CF4 (space group C2/c), (11-1) surface / r2SCAN+D4 / surface energy γ 0.1 J m⁻²
MgPd$_{4}$Au$_{4}$ (space group I4/mmm), (411) face / DFT (r2SCAN) / surface energy γ 1.3 J m⁻²
GdNiO$_{3}$ (space group Pnma), (010) face / DFT (r2SCAN) / surface energy γ 1.8 J m⁻²
ullmannite-type IrSbS, (110) face / DFT (r2SCAN) / surface energy γ 1.6 J m⁻²
TiGa$_{6}$ (space group P6$_{3}$/mmc), (10$\bar{1}$1) face / DFT (r2SCAN) / surface energy γ 0.8 J m⁻²
DyTi2Ga4 (space group I4/mmm), (101) surface / DFT (r2SCAN) / surface energy γ 1.4 J m⁻²
V7W (space group R-3m), (10-11) surface / DFT (r2SCAN) / surface energy γ 2.5 J m⁻²
Fe$_{8}$Co$_{2}$Cu (space group C2/m), (51$\bar{1}$) face / DFT (r2SCAN) / surface energy γ 2.4 J m⁻²
BaMg$_{2}$RhH$_{8}$ (space group P$\bar{3}$m1), (11$\bar{2}$0) face / DFT (r2SCAN) / surface energy γ 0.3 J m⁻²
CaMn$_{3}$V$_{4}$O$_{12}$ (space group Im$\bar{3}$), (100) face / DFT (r2SCAN) / surface energy γ 1.4 J m⁻²
YbPtIn (space group P$\bar{6}$2m), (10$\bar{1}$1) face / DFT (r2SCAN) / surface energy γ 1.1 J m⁻²
GdPdZn (space group P$\bar{6}$2m), (11$\bar{2}$1) face / DFT (r2SCAN) / surface energy γ 1.1 J m⁻²
hexagonal Mn5Si3 (space group P63/mcm), (11-22) surface / DFT (r2SCAN) / surface energy γ 1.7 J m⁻²
Mg$_{2}$BiN (space group R$\bar{3}$m), (10$\bar{1}$4) face / r2SCAN+rVV10 / surface energy γ 0.8 J m⁻²
Ti$_{2}$NbSi (space group Cmcm), (010) face / DFT (r2SCAN) / surface energy γ 2.2 J m⁻²
Ti$_{2}$Mn$_{3}$Si (space group P6$_{3}$/mmc), (0001) face / DFT (r2SCAN) / surface energy γ 2.6 J m⁻²